B2GP-PLYP-D3(BJ)//ωB97X-D3(BJ) run on gas-phase dissociation Sn(tBu)(NMe2)2 → Sn(NMe2)2 + tBu (remark: not checked against measurements) finished: bond dissociation energy at 0 K = 0.53 eV
ωB97M-V//ωB97X-D3(BJ) run on SiHBr2I → SiHBr2 + I (gas phase) (remark: not checked against measurements) finished: bond dissociation energy at 0 K = 3.04 eV
r2SCAN-D4//ωB97X-D3(BJ) run on the gas-phase dissociation cod → C8H11 (SMILES [CH]1/C=C\CC/C=C\C1) + H, parent molecule: 1,5-cyclooctadiene (remark: not checked against measurements) finished: bond dissociation energy at 0 K = 3.30 eV
B2GP-PLYP-D3(BJ)//ωB97X-D3(BJ) run on the gas-phase dissociation BMe3(OH2) → BMe2(OH2) + CH3 (remark: not checked against measurements) finished: bond dissociation energy at 0 K = 4.19 eV
CCSD(T)//ωB97X-D3(BJ) run on dissociation of gaseous AuS into Au and S atoms (remark: not checked against measurements; includes a large, rough spin-orbit shift) finished: bond dissociation energy at 0 K = 2.66 eV
ωB97M-V//ωB97X-D3(BJ) run on gas-phase dissociation SnMeI → SnI + CH3 (remark: not checked against measurements) finished: bond dissociation energy at 0 K = 2.30 eV
ωB97M-V//ωB97X-D3(BJ) run on gas-phase dissociation PCl2(OSiMe3) → PCl2 + OSiMe3 (remark: not checked against measurements) finished: bond dissociation energy at 0 K = 4.46 eV
PBE0-D3(BJ)//ωB97X-D3(BJ) run on HfClBr2 → HfClBr + Br (gas phase) (remark: not checked against measurements) finished: bond dissociation energy at 0 K = 4.56 eV
ωB97M-V//ωB97X-D3(BJ) run on BH(NH2)2 → B(NH2)2 + H (gas phase) (remark: not checked against measurements) finished: bond dissociation energy at 0 K = 4.62 eV
ωB97M-V//ωB97X-D3(BJ) run on the gas-phase dissociation AlF3(NCMe) → AlF3 + MeCN, NCMe: acetonitrile (remark: not checked against measurements) finished: bond dissociation energy at 0 K = 1.33 eV
ωB97M-V//ωB97X-D3(BJ) run on SnHBr3 → SnHBr2 + Br (gas phase) (remark: not checked against measurements) finished: bond dissociation energy at 0 K = 3.08 eV
B2GP-PLYP-D3(BJ)//ωB97X-D3(BJ) run on gas-phase dissociation Co(CO)2(NO)(NCMe) → Co(CO)2(NCMe) + NO, NCMe: acetonitrile (remark: not checked against measurements; spin-contaminated) finished: bond dissociation energy at 0 K = 1.98 eV
PBE0-D3(BJ)//ωB97X-D3(BJ) run on gas-phase dissociation IrCp(CO)(py) → Ir(CO)(py) + Cp, py: pyridine (remark: not checked against measurements) finished: bond dissociation energy at 0 K = 3.11 eV
ωB97M-V//ωB97X-D3(BJ) run on loss of one Fe atom from Fe(C6H6) to give C6H6 in the gas phase (remark: not checked against measurements; unsure, as CCSD(T) disagrees; spin-contaminated) finished: bond dissociation energy at 0 K = 0.29 eV
PBE0-D3(BJ)//ωB97X-D3(BJ) run on gas-phase dissociation iPr → CMe2 + H, parent molecule: isopropyl radical (remark: not checked against measurements; a ground state's spin is unsure) finished: bond dissociation energy at 0 K = 4.52 eV
ωB97M-V//ωB97X-D3(BJ) run on TaFCl3 → TaCl3 + F (gas phase) (remark: not checked against measurements; a ground state's spin is unsure; spin-contaminated) finished: bond dissociation energy at 0 K = 5.80 eV
r2SCAN-D4//ωB97X-D3(BJ) run on the gas-phase dissociation NiCl2(OMe2) → NiCl2 + Me2O (remark: not checked against measurements) finished: bond dissociation energy at 0 K = 0.83 eV
r2SCAN-D4//ωB97X-D3(BJ) run on removal of N2 from gaseous W(CO)2(N2) to leave W(CO)2 (remark: not checked against measurements) finished: bond dissociation energy at 0 K = 1.64 eV
ωB97M-V//ωB97X-D3(BJ) run on removal of NCO from gaseous MoF5(NCO) to leave MoF5 (remark: not checked against measurements) finished: bond dissociation energy at 0 K = 2.18 eV
PBE0-D3(BJ)//ωB97X-D3(BJ) run on the gas-phase dissociation TeS2 → TeS + S (remark: not checked against measurements) finished: bond dissociation energy at 0 K = 2.56 eV
B2GP-PLYP-D3(BJ)//ωB97X-D3(BJ) run on SiCl2(PH3) → SiCl(PH3) + Cl (gas phase) (remark: not checked against measurements) finished: bond dissociation energy at 0 K = 4.10 eV
r2SCAN-D4//ωB97X-D3(BJ) run on loss of one Ru atom from Ru(C6H6) to give C6H6 in the gas phase (remark: not checked against measurements; an atom's spin-orbit lowering may be too small) finished: bond dissociation energy at 0 K = 1.90 eV
B2GP-PLYP-D3(BJ)//ωB97X-D3(BJ) run on HCOOH → HOCO + H (gas phase), parent molecule: formic acid (remark: not checked against measurements) finished: bond dissociation energy at 0 K = 4.16 eV
r2SCAN-D4//ωB97X-D3(BJ) run on gas-phase dissociation GeH2(NCMe) → GeH2 + MeCN, NCMe: acetonitrile (remark: not checked against measurements) finished: bond dissociation energy at 0 K = 0.82 eV